First-principles data

compound & space group & case & functional & remark & magnetization M [μ_B/atom] \\
\hline
Mn2CuAs2O8 & P-1 & (001) surface, 6.2 Å film & HSE & - & 0.85 \\
Ga2 Hf2 Ti1(100) slab & P4/mbm & 10.4 Å thick film & HSE & - & 0.49 \\
Al1 Mn1 Pt2(110) slab & P4/mmm & 12.1 Å thick film & GGA-PBEsol & not the ground state & 1.05 \\
Cr1 Li2 Na1 O4(100) slab & I-42m & 5.0 Å thick film & GGA-PBEsol & - & 0.12 \\
Mn2 Pt3 Ti1(010) slab & Cmmm & 11.8 Å thick film & DFT-LDA & not the ground state & 1.20 \\
Co1 Ge4 La2 Pt1(110) slab & Amm2 & 7.6 Å thick film & vdW-DF & - & 0.04 \\
Fe1 Pt8(100) slab & I4/mmm & 8.3 Å thick film & HSE & - & 0.80 \\
Fe3 Ni2 Pt1 & P4/mmm & - & GGA-PBEsol & - & 1.61 \\
TiFe2Co5 & I4/mmm & (100) surface, 3.9 Å film & r²SCAN & doubtful & 1.61 \\
Ag3 Li1 O6 Ru2(010) slab & C2/m & 13.3 Å thick film & r²SCAN & - & 0.26 \\
Ca2MgCoRh & C2/c & - & optB88-vdW & - & 0.21 \\
Co1 Pt2 & I4/mmm & - & HSE03 & - & 0.90 \\
Mn2Pd3Ag4Au2 & C2/m & - & r²SCAN & - & 0.82 \\
IrCo & P-3m1 & (10-10) surface, 4.6 Å film & GGA-PBEsol & - & 0.89 \\
Ga2 Mn1 O4 & C2/m & - & vdW-DF-cx & not the ground state & 0.71 \\
Fe1 Ir1 Pt6 & I4/mmm & - & GGA-PBEsol & - & 0.56 \\
Co3 Ir1 Ni2 & P3m1 & - & DFT-LDA & - & 1.01 \\
Fe2 Ni3 Pt1 V2 & I4mm & - & GGA-PBEsol & - & 0.80 \\
RbCrI3 & C2/m & (100) surface, 20.4 Å film & r²SCAN & - & 0.80 \\
Co2 Ni1 Y3(110) slab & P4/mmm & 9.4 Å thick film & HSE & - & 0.27 \\
Nd1 P5 & P21/m & - & N12 & - & 0.53 \\
Br3 Rb1 V1 & - & (10-10) film, thickness ≈ 13 Å & DFT-LDA & - & 0.58 \\
Br6 Cs1 K1 U1 & F-43m & - & r²SCAN & - & 0.22 \\
Ba2 Mn1 O4 S2 U1 & I4/mmm & - & PBEsol+SOC & - & 0.50 \\